Simulation summary

r²SCAN predicts that an In atom (neighbours O at 2.08, 2.14, 2.23, 2.26 and 2.27 Å; nearest metal In at 3.06 Å; 2.57 Å from the defect) at an O vacancy with one H 2.3 Å away (charge 0; as H on metal; the missing O was bonded to 4 In; the metals nearest to the vacant site are In at 1.9 Å, In at 2.3 Å, In at 2.6 Å, In at 2.8 Å and In at 3.5 Å) in amorphous In-Ga-Zn oxide (In:Ga:Zn = 2:1:1) (remark: not checked against measurements; a learned potential made the glass; this method's Ga and In couplings were 30 to 70% too small in two measured radicals; the isotropic part lacks core polarization; this form is never the stable one in HSE06) has a Fermi contact term for ¹¹⁵In of 241 MHz, a smallest-magnitude principal value of the ¹¹⁵In hyperfine tensor of 232 MHz, a ¹¹⁵In hyperfine coupling tensor principal component (intermediate in magnitude) of 233 MHz and an A_max(¹¹⁵In) (hyperfine principal value of largest magnitude) of 260 MHz.
r²SCAN gives an In atom (neighbours O at 2.10, 2.10, 2.12 and 2.13 Å; nearest metal Zn at 2.77 Å; 2.32 Å from the defect) with the most spin in its sphere at an O vacancy holding one H (charge 0; as H on metal; the missing O was bonded to 2 In and 1 Zn; nearest metals Zn at 1.8 Å, In at 2.2 Å, In at 2.3 Å, Zn at 2.9 Å and Ga at 3.5 Å) in amorphous multicomponent oxide with In, Ga and Zn cations in a mole ratio of 2:1:2 (remark: not checked against measurements; a learned potential made the glass; it may ionize in a larger cell; this method's Ga and In couplings were 30 to 70% too small in two measured radicals; the isotropic part lacks core polarization; this form is never the stable one in HSE06) a Fermi contact term for ¹¹⁵In of 2280 MHz, a smallest-magnitude principal value of the ¹¹⁵In hyperfine tensor of 2210 MHz, a ¹¹⁵In hyperfine coupling tensor principal component (intermediate in magnitude) of 2220 MHz and an A_max(¹¹⁵In) (hyperfine principal value of largest magnitude) of 2409 MHz.
HSE06 on r2SCAN geometries gives an In atom (neighbours O at 2.08, 2.10 and 2.14 Å; nearest metal Zn at 2.96 Å; 3.41 Å from the defect) with the most spin in its sphere at an O vacancy holding one H (charge 0; as H on metal; the missing O was bonded to 4 Zn; nearest metals Zn at 1.8 Å, Zn at 2.2 Å, Zn at 2.8 Å, Zn at 2.9 Å and In at 3.4 Å) in amorphous multicomponent oxide with In, Ga and Zn cations in a mole ratio of 1:3:6 (remark: not checked against measurements; a learned potential made the glass; it may ionize in a larger cell; this method's Ga and In couplings were 30 to 70% too small in two measured radicals; the isotropic part lacks core polarization; this form is never the stable one in HSE06) a Fermi contact term for ¹¹⁵In of 7011 MHz, a smallest-magnitude principal value of the ¹¹⁵In hyperfine tensor of 6942 MHz, a ¹¹⁵In hyperfine coupling tensor principal component (intermediate in magnitude) of 6947 MHz and an A_max(¹¹⁵In) (hyperfine principal value of largest magnitude) of 7142 MHz.
r²SCAN predicts that an In atom (neighbours O at 2.15, 2.21, 2.21, 2.25, 2.28 and 2.32 Å; nearest metal Zn at 3.23 Å; 6.36 Å from the defect) at an O vacancy holding one H (charge 0; as H on metal; the missing O was bonded to 4 In; nearest metals In at 1.8 Å, In at 2.4 Å, In at 2.7 Å, In at 2.7 Å and Zn at 3.4 Å) in a-In-Zn-O (cation ratio In:Zn = 5:1) (remark: not checked against measurements; a learned potential made the glass; it may ionize in a larger cell; this method's Ga and In couplings were 30 to 70% too small in two measured radicals; the isotropic part lacks core polarization; this form is never the stable one in HSE06) has a Fermi contact term for ¹¹⁵In of 65.4 MHz, a smallest-magnitude principal value of the ¹¹⁵In hyperfine tensor of 64.1 MHz, a ¹¹⁵In hyperfine coupling tensor principal component (intermediate in magnitude) of 64.1 MHz and an A_max(¹¹⁵In) (hyperfine principal value of largest magnitude) of 68.0 MHz.
HSE06 on r2SCAN geometries predicts that an In atom (neighbours O at 2.13, 2.14, 2.17 and 2.38 Å; nearest metal Zn at 3.06 Å; 2.32 Å from the defect) with the most spin in its sphere at an O vacancy holding one H (charge 0; as H on metal; the missing O was bonded to 2 In and 2 Zn; nearest metals Zn at 1.9 Å, In at 2.3 Å, In at 2.3 Å, Zn at 2.5 Å and Zn at 3.1 Å) in amorphous multicomponent oxide with In, Ga and Zn cations in a mole ratio of 3:1:1 (remark: not checked against measurements; a learned potential made the glass; it may ionize in a larger cell; this method's Ga and In couplings were 30 to 70% too small in two measured radicals; the isotropic part lacks core polarization; this form is never the stable one in HSE06) has a Fermi contact term for ¹¹⁵In of 4995 MHz, a smallest-magnitude principal value of the ¹¹⁵In hyperfine tensor of 4911 MHz, a ¹¹⁵In hyperfine coupling tensor principal component (intermediate in magnitude) of 4914 MHz and an A_max(¹¹⁵In) (hyperfine principal value of largest magnitude) of 5158 MHz.